formula & symmetry & theory & result \\
\hline
monoclinic Fe2Al9 & P2_1/c, #14 & r2SCAN & one-dimensional r.m.s. amplitude of vibration of iron atoms at 0 K 0.038 Å; one-dimensional r.m.s. amplitude of vibration of aluminum atoms at 0 K 0.056 Å \\
orthorhombic Cs3NbSe4 & Pnma, #62 & r2SCAN+rVV10 & one-dimensional r.m.s. amplitude of vibration of cesium atoms at 0 K 0.052 Å; one-dimensional r.m.s. amplitude of vibration of niobium atoms at 0 K 0.041 Å; one-dimensional r.m.s. amplitude of vibration of selenium atoms at 0 K 0.054 Å \\
RbLuO2 & R-3m & r2SCAN & one-dimensional r.m.s. amplitude of vibration of rubidium atoms at 0 K 0.045 Å; one-dimensional r.m.s. amplitude of vibration of lutetium atoms at 0 K 0.029 Å; one-dimensional r.m.s. amplitude of vibration of oxygen atoms at 0 K 0.056 Å \\
tetragonal Ag6CrSiO8 & I4_1/amd, #141 & r2SCAN & one-dimensional r.m.s. amplitude of vibration of silver atoms at 0 K 0.045 Å; one-dimensional r.m.s. amplitude of vibration of chromium atoms at 0 K 0.041 Å; one-dimensional r.m.s. amplitude of vibration of silicon atoms at 0 K 0.044 Å; one-dimensional r.m.s. amplitude of vibration of oxygen atoms at 0 K 0.064 Å \\
tetragonal Hf3Ge & P4_2/n, #86 & r2SCAN & one-dimensional r.m.s. amplitude of vibration of hafnium atoms at 0 K 0.031 Å; one-dimensional r.m.s. amplitude of vibration of germanium atoms at 0 K 0.037 Å \\
tetragonal EuCuSF & P4/nmm, #129 & r2SCAN & one-dimensional r.m.s. amplitude of vibration of europium atoms at 0 K 0.036 Å; one-dimensional r.m.s. amplitude of vibration of copper atoms at 0 K 0.057 Å; one-dimensional r.m.s. amplitude of vibration of sulfur atoms at 0 K 0.052 Å; one-dimensional r.m.s. amplitude of vibration of fluorine atoms at 0 K 0.060 Å \\
tetragonal CrHfNbO6 & P4_2nm, #102 & r2SCAN+U & one-dimensional r.m.s. amplitude of vibration of chromium atoms at 0 K 0.036 Å; one-dimensional r.m.s. amplitude of vibration of hafnium atoms at 0 K 0.030 Å; one-dimensional r.m.s. amplitude of vibration of niobium atoms at 0 K 0.032 Å; one-dimensional r.m.s. amplitude of vibration of oxygen atoms at 0 K 0.053 Å \\
Ru7B3 & P63mc & r2SCAN & one-dimensional r.m.s. amplitude of vibration of ruthenium atoms at 0 K 0.033 Å; one-dimensional r.m.s. amplitude of vibration of boron atoms at 0 K 0.059 Å \\